Computed values

crystal  symmetry  system  functional  remark  result
Sr2Rh3Sb4  Fmmm  (001) surface, 6.6 Å film  r2SCAN  -  electronic DOS in a window of about ±0.2 eV centered on the Fermi energy 0.746 states/eV per atom
MnFe2Ni  I4/mmm, no. 139  -  HISS  -  electronic DOS in a window of about ±0.2 eV centered on the Fermi energy 0.524 states/eV per atom; electron spin polarization in an energy window around EF -64.32 %; largest on-site spin moment 3.747 Bohr magnetons
TiRuAgAl  I-4m2  (100) surface, 5.6 Å film  r2SCAN+rVV10  -  electronic DOS in a window of about ±0.2 eV centered on the Fermi energy 0.712 states/eV per atom
Zr2Nb2Pd(101) slab  I4/mmm, no. 139  film 9.8 angstroms in thickness  r2SCAN  -  electronic DOS in a window of about ±0.2 eV centered on the Fermi energy 1.006 states/eV per atom
AgIn(100) slab  P2_1/m, no. 11  film 6.5 angstroms in thickness  LDA  doubtful  electronic DOS in a window of about ±0.2 eV centered on the Fermi energy 0.518 states/eV per atom
Pd2Bi  P-62m, no. 189  -  HSE06  -  electronic DOS in a window of about ±0.2 eV centered on the Fermi energy 0.472 states/eV per atom
Zr3VS8  R-3m  sheet, 1 layer  rVV10  -  electronic DOS in a window of about ±0.2 eV centered on the Fermi energy 0.405 states/eV per atom; electron spin polarization in an energy window around EF 99.57 %; largest on-site spin moment 1.015 Bohr magnetons
BaRh2GaAs  I4mm  (100) surface, 8.4 Å film  MVS  -  electronic DOS in a window of about ±0.2 eV centered on the Fermi energy 0.516 states/eV per atom